First-principles data

1. BiNaSSe (R3m): revPBE+D3(BJ) (remark: doubtful) reciprocal of the direction-averaged inverse hole effective mass 0.816 m_e
2. LuSiGeNbO8 (I-4m2), constrained to the LaSiGeNbO8 lattice: LDA (remark: doubtful) reciprocal of the direction-averaged inverse hole effective mass 3.084 m_e
3. LuLiRb2Cl6 (R-3m): WC reciprocal of the direction-averaged inverse hole effective mass 1.652 m_e
4. AgScI4 (P2/m): PBE+D3(BJ) reciprocal of the direction-averaged inverse hole effective mass 0.610 m_e, VRH shear modulus G 7.88 GPa, polycrystalline Young's modulus (Hill) 20.45 GPa, isotropic Poisson ratio (VRH) 0.297
5. AlInO3 (R3c), (0001) biaxial strain, ε = +1.5%: PBE+D3(BJ) (remark: doubtful) reciprocal of the direction-averaged inverse hole effective mass 3.635 m_e
6. TiHfPbSrO6 (Pmmm): LDA reciprocal of the direction-averaged inverse hole effective mass 0.485 m_e
7. CsGeCl3 (Pm-3m), constrained to the CsGeBr3 lattice: r²SCAN reciprocal of the direction-averaged inverse hole effective mass 0.175 m_e, VRH shear modulus G 10.92 GPa, polycrystalline Young's modulus (Hill) 26.26 GPa, elastic stiffness coefficient c11 30.32 GPa, elastic stiffness coefficient c12 6.91 GPa
8. Rb2O6IBr (Cm): GGA-PBEsol reciprocal of the direction-averaged inverse hole effective mass 0.923 m_e, VRH shear modulus G 15.54 GPa, polycrystalline Young's modulus (Hill) 38.12 GPa, isotropic Poisson ratio (VRH) 0.227, longitudinal acoustic velocity (polycrystalline average) 3.151 km s⁻¹, polycrystalline transverse sound velocity 1.873 km s⁻¹